First-principles data

NaFeGa4O8 (Cm) by r2SCAN+U (remark: the magnetic order is undecided) → highest magnetic moment on any atom 3.98 Bohr magnetons, magnetization 0.08 T, min(E_non-FM) − EFM -165 meV per magnetic atom
RaOs2O6 (P212121) by r²SCAN → highest magnetic moment on any atom 1.14 Bohr magnetons, magnetization 0.00 T